{"formula": "ordered MoS1.5Se0.5", "case": "2D sheet, strained +1% along both in-plane axes", "xc": "PBEsol", "remark": "doubtful", "ionization energy [eV]": 5.60}